Computed values

formula & space group & system & method & remark & result & observed \\
\hline
CsScTe2 (cesium scandium telluride) & R-3m & - & DFT-r2SCAN & - & volume 36.4 Å³/atom & - \\
KCoTe2 (potassium cobalt telluride) & R3m & cell parameters taken from KCoSe2 & DFT-r2SCAN & without LO-TO splitting & highest zone-center phonon 296 cm-1 & - \\
alpha-TiCr2 & - & (001) biaxial strain, ε = -3% & HSEsol & without LO-TO splitting & highest zone-center phonon 448 cm-1 & - \\
Bi2Sn3P6 (bismuth tin phosphide) & R3m & cell parameters taken from Bi2Sn3As6 & r2SCAN+SOC & - & computed band gap 0.00 eV & - \\
CdInPS & R3m & - & PET-OMAD-S (machine-learned potential) & - & volume 25.1 Å³/atom & - \\
In2GaSb3 (indium gallium antimonide) & P3m1 & - & DFT-HSE06 & - & volume 32.9 Å³/atom & - \\
SnBi2Se2Te2 & R3m & - & DFT (LDA) & - & volume 30.0 Å³/atom & - \\
MgCd3Zn3Se7 & R3m & - & DFT-PBEsol & - & elastic Debye temperature 218.3 K & - \\
In4Al2NSbAs4 & Pm & - & DFT-PBEsol & - & volume 24.8 Å³/atom & - \\
Cd2Mn3SSe4 & R3m & cell parameters taken from Cd2Zn3SSe4 & r2SCAN+rVV10 & - & computed band gap 0.64 eV & - \\
ordered Ni5Sn0.5Si0.5 & C2/m & - & N12 & - & magnetic moment 0.00 μB/atom & - \\
ordered Zn0.5Hg0.5S & P3m1 & cell parameters taken from ZnHgSe2 & SevenNet-l3i5+D3(BJ) (machine-learned potential) & - & lowest optical phonon at the zone centre (negative if imaginary) 27.41 cm⁻¹ & - \\
YPd2Al3 intermetallic & P6/mmm & - & PET-OMAD-S (machine-learned potential) & - & elastic constant C44 65.80 GPa; Poisson's ratio (Hill average) 0.258; longitudinal speed of sound in a polycrystal 5.653 km/s; transverse speed of sound in a polycrystal 3.229 km/s; elastic Debye temperature 413.9 K & - \\
TaV2C3 (tantalum vanadium carbide) & P-6m2 & - & SevenNet-l3i5 (machine-learned potential) & without LO-TO splitting & highest zone-center phonon 761 cm-1 & - \\
BeZn4S3Te2 & R3m & -1% biaxial strain in the (10-10) plane & r2SCAN+D3(BJ)-ATM & - & volume 21.5 Å³/atom & - \\
ordered In0.25Al0.75Sb0.25As0.75 & Pm & - & DFT-r2SCAN & without LO-TO splitting & highest zone-center phonon 354 cm-1 & - \\
monoclinic magnesium wolframate & - & (001) biaxial strain, ε = +2% & DFT-HSE06 & - & computed band gap 4.93 eV & unstrained MgWO4 (wolframite, P2/c): band gap = 4.06 eV (direct, optical absorption) \\
SrPtGa3 intermetallic & I4mm & - & DFT-HSE06 & - & volume 20.7 Å³/atom & - \\
B2 CoGa & Pm-3m & pressure: 3 GPa & DFT-r2SCAN & - & bulk modulus 215 GPa & - \\
InGa4BAs6 & P3m1 & - & DFT-r2SCAN & - & formation energy -0.25 eV/atom & - \\
HfTaN (hafnium tantalum nitride) & Cmmm & cell parameters taken from HfZrN & DFT-HSE06 & - & density of states within about 0.2 eV of the Fermi level 0.412 states/eV per atom & - \\
HfVNi2Ge4 (hafnium vanadium nickel germanide) & P4mm & cell parameters taken from HfTiNi2Ge4 & DFT-r2SCAN & - & magnetic moment 0.23 μB/atom & - \\
Mg2Pd2Ga & Immm & - & PET-OMat-S (machine-learned potential) & - & volume 17.9 Å³/atom & - \\
HfTiNbN3 (hafnium titanium niobium nitride) & I4mm & - & DFT-PBEsol & - & volume 10.5 Å³/atom & - \\